DFT results

We ran DFT (LDA) on zinc-blende InSb (uniaxial strain ε = +1.6% along [111]) and found that its energy relative to the unstrained cell is 1.900 meV/atom and its uniaxial stress, positive in tension is 1.139 GPa.
We ran MACE-MPA-0 (machine-learned potential) on rhombohedral Pb5Zr3Ti2O15 (space group R3m, #160) (ε_biax = +2.4% in the (0001) plane, all other strains zero) and found that its energy relative to the unstrained cell is 14.49 meV/atom and its mean in-plane stress, positive in tension is 6.309 GPa.
We ran PET-OMat-S (machine-learned potential) on a two-dimensional structure of Nb2CS2 (+1% uniaxial strain along the shortest lattice vector) and found that its energy relative to the unstrained cell is 1.041 meV/atom and its uniaxial stress, positive in tension is 1.777 N/m.
We ran PET-OMAD-S (machine-learned potential) on InGa4P3As2 (space group R3m) (+3% uniaxial strain along [0001]) and found that its energy relative to the unstrained cell is 7.590 meV/atom and its uniaxial stress, positive in tension is 3.641 GPa.
When monoclinic CoNi7Si3Ge (space group Pm, #6) (uniaxial strain ε = +1.2% along [001]) is calculated with PET-OMat-S (machine-learned potential), the energy relative to the unstrained cell is 0.997 meV/atom and the uniaxial stress, positive in tension is 2.353 GPa.
We ran DFT (LDA) on orthorhombic As2O5 (space group Fdd2, #43) ((100) biaxial strain, ε = +1.2%) and found that its energy relative to the unstrained cell is 0.754 meV/atom and its mean in-plane stress, positive in tension is 0.705 GPa.
We ran SevenNet-0 (machine-learned potential) on monoclinic ScB2N3 (space group Cm, #8) ((001) biaxial strain, ε = +1.5%) and found that its energy relative to the unstrained cell is 3.853 meV/atom and its mean in-plane stress, positive in tension is 4.715 GPa.
We ran PET-OMAD-S (machine-learned potential) on monoclinic InGa3Al2P6 (space group Cm, #8) ((100) biaxial strain, ε = +0.8%) and found that its energy relative to the unstrained cell is 1.466 meV/atom and its mean in-plane stress, positive in tension is 1.334 GPa.